DFT results

Calculations on CuGa3P2Se2 [P-4m2] with r2SCAN yield a Bader partial charge averaged over Cu sites of 0.41 e, a Bader partial charge averaged over Ga sites of 0.96 e, a Bader partial charge averaged over P sites of -0.90 e and a Bader partial charge averaged over Se sites of -0.75 e.

With r²SCAN+rVV10, we obtain for CsCoAmSe3 [Cmcm] a Bader partial charge averaged over Cs sites of 0.80 e, a Bader partial charge averaged over Co sites of 0.70 e, a Bader partial charge averaged over Am sites of 1.61 e and a Bader partial charge averaged over Se sites of -1.04 e.

Calculations on C7H12N12O4S [P-1] with r²SCAN+rVV10 yield a Bader partial charge averaged over C sites of 0.63 e, a Bader partial charge averaged over H sites of 0.35 e, a Bader partial charge averaged over O sites of -0.92 e, a Bader partial charge averaged over N sites of -0.51 e and a Bader partial charge averaged over S sites of 1.26 e.

With r2SCAN, we obtain for AlZnNb [Imma, No. 74] a Bader partial charge averaged over Nb sites of 0.48 e, a Bader partial charge averaged over Zn sites of -1.11 e and a Bader partial charge averaged over Al sites of 0.63 e.

Calculations on WDyO₄Br [P1̄, No. 2] with r2SCAN yield a Bader partial charge averaged over Dy sites of 2.26 e, a Bader partial charge averaged over W sites of 3.01 e, a Bader partial charge averaged over O sites of -1.14 e and a Bader partial charge averaged over Br sites of -0.70 e.

Calculations on Bi₂ZnSr [Pnma, No. 62] with r²SCAN+rVV10 yield a Bader partial charge averaged over Sr sites of 1.38 e, a Bader partial charge averaged over Zn sites of 0.17 e and a Bader partial charge averaged over Bi sites of -0.77 e.

Calculations on In₂Rh₄NiFe [P4/mmm, No. 123] with r2SCAN yield a Bader partial charge averaged over Fe sites of 0.73 e, a Bader partial charge averaged over Ni sites of 0.23 e, a Bader partial charge averaged over Rh sites of -0.59 e and a Bader partial charge averaged over In sites of 0.69 e.

With r2SCAN, we obtain for NpRh₃Tl₃S₈ [R3̄m, No. 166] a Bader partial charge averaged over Tl sites of 0.63 e, a Bader partial charge averaged over Rh sites of 0.60 e, a Bader partial charge averaged over Np sites of 1.96 e and a Bader partial charge averaged over S sites of -0.70 e.

With r2SCAN, we obtain for Al3Ge [Pm-3m] a Bader partial charge averaged over Al sites of 0.40 e and a Bader partial charge averaged over Ge sites of -1.19 e.

With r²SCAN+rVV10, we obtain for C₁₆H₁₀F₂N₂ [P2₁/c, No. 14] a Bader partial charge averaged over C sites of 0.20 e, a Bader partial charge averaged over H sites of 0.08 e, a Bader partial charge averaged over N sites of -1.27 e and a Bader partial charge averaged over F sites of -0.70 e.

With r2SCAN, we obtain for LaRbP₄O₁₂ [P2₁, No. 4] a Bader partial charge averaged over Rb sites of 0.90 e, a Bader partial charge averaged over La sites of 2.39 e, a Bader partial charge averaged over P sites of 3.88 e and a Bader partial charge averaged over O sites of -1.57 e.

Calculations on Ga₃InPd₄Ba₂ [P4̄m2, No. 115] with r2SCAN yield a Bader partial charge averaged over Ba sites of 1.27 e, a Bader partial charge averaged over Pd sites of -0.83 e, a Bader partial charge averaged over In sites of 0.30 e and a Bader partial charge averaged over Ga sites of 0.16 e.